r²SCAN molecular dynamics predicts that one impact of a neutral 15 eV Ar atom on Si(100)-(2×1) surface with all dimers doubly occupied by H (one per dimer atom) (normal incidence, impact parameter 1.92 Å to Si (1.2 Å below the top) and 0.14 Å to another Si (2.5 Å below the top), slab at 0 K) (remark: not checked against measurements; one trajectory, not a mean) has a number of the slab's bonds left broken of 0.00.